Crystal; Space group; Theory; Result
ordered Rb0.5Li0.5FeI4; P-3; r²SCAN+U+rVV10 shifted to the HSE06 gap; "refractive index at 589 nm (across c) 2.53; refractive index at 589 nm (along c) 2.51"
TlMnVCl6; C2; r²SCAN+U+rVV10 shifted to the HSE06 gap; "refractive index at 589 nm (at 37° from a) 1.92; refractive index at 589 nm (along b) 1.96; refractive index at 589 nm (at 37° from c) 2.03"
CrO2F2 (chromyl fluoride); P21/c; r²SCAN+rVV10 shifted to the HSE06 gap; "refractive index at 589 nm (at 30° from c) 1.92; refractive index at 589 nm (at 26° from a) 2.06; refractive index at 589 nm (along b) 2.23"
HgMnF6; R-3; r²SCAN+U shifted to the HSE06 gap; "refractive index at 589 nm (across c) 1.77; refractive index at 589 nm (along c) 1.79"
LiNi2O4; Imma; r²SCAN+U shifted to the HSE06 gap; "refractive index at 589 nm (along a) 2.83; refractive index at 589 nm (along b) 2.93; refractive index at 589 nm (along c) 2.82"
Bi6VO8(PO4)2; C2; r²SCAN+U shifted to the HSE06 gap; "refractive index at 589 nm (at 6° from c) 2.15; refractive index at 589 nm (along b) 2.17; refractive index at 589 nm (nearly perpendicular to the bc plane) 2.25"
SrFe2(SO3)4; P2/m; r²SCAN+U shifted to the HSE06 gap; "refractive index at 589 nm (at 45° from a) 1.91; refractive index at 589 nm (at 43° from c) 1.94; refractive index at 589 nm (at 6° from b) 1.96"
C22H40N14S4; P-1; r²SCAN+rVV10 shifted to the HSE06 gap; "refractive index at 589 nm (at 24° from a) 1.71; refractive index at 589 nm (at 29° from b) 1.80; refractive index at 589 nm (nearly perpendicular to the ab plane) 1.85"